Calculated properties

Task: estimate the MACE-MPA-0 (machine-learned potential) result for In2SbAs in P-4m2.
Answer: lowest zone-centre optic mode frequency (negative when imaginary) 48.01 cm⁻¹

Q: What does SevenNet-l3i5 (machine-learned potential) give for ScCuOTe in Pmm2, #25 (+3% biaxial strain in the (001) plane, other dimensions held)?
A: The lowest zone-centre optic mode frequency (negative when imaginary) is 52.60 cm⁻¹.

Task: estimate the PBEsol result for Zr2SnGeO8 in Cmm2, #35.
Answer: lowest zone-centre optic mode frequency (negative when imaginary) 71.35 cm⁻¹, average ε∞ 4.904 and isotropically averaged refractive index n(λ → ∞) 2.215

Task: estimate the PBE result for TaVO5 in Pmn2_1, #31 (+1.6% biaxial strain in the (010) plane, other dimensions held).
Answer: lowest zone-centre optic mode frequency (negative when imaginary) -28.87 cm⁻¹